DFT results

AlPt<sub>7</sub>Sn<sub>2</sub> (space group I4/mmm, #139) / r²SCAN / bare Drude plasma energy: 5.15 eV / smallest principal value of unscreened ħω_p: 4.43 eV / plasmonic quality factor −ε<sub>1</sub>/ε<sub>2</sub> at 633 nm: 0.19 / solar absorptivity of the opaque material: 36 % / luminous transmittance of a 10 nm thick film: 21 % / spectral width of the hyperbolic regime: 0.00 eV